Within r2SCAN meta-GGA, Ir hopping between interstitial positions in hexagonal hafnium in #194 (remark: this method missed its lab check; a lower path may be missing) is found to have a height of the highest saddle point above the substitutional configuration of the diffusing atom of 1.88 eV.
Within RPBE on r2SCAN geometries, Cr hopping between interstitial positions in cubic tantalum in #229 (remark: the same calculation in r2SCAN missed its lab check) is found to have a height of the highest saddle point above the substitutional configuration of the diffusing atom of 3.43 eV.
Cr migration by the interstitial mechanism in Zr in P63/mmc was studied in r2SCAN meta-GGA (remark: this method missed its lab check), where its height of the highest saddle point above the substitutional configuration of the diffusing atom equals 1.74 eV.